Computed values

When Sr5Te2S2Se (space group C2/m) is calculated with PBEsol, the static dielectric constant is 12. We ran PET-MAD-S 1.6 (machine-learned potential) on Fr$_{2}$PdH$_{6}$ (space group No. 225) and found that its shear modulus (Hill average) is 4.04 GPa, its Young's modulus (Hill average) is 10.52 GPa, its elastic constant C11 is 17.60 GPa, its elastic constant C12 is 4.40 GPa, its elastic constant C44 is 2.88 GPa and its Poisson's ratio (Hill average) is 0.301.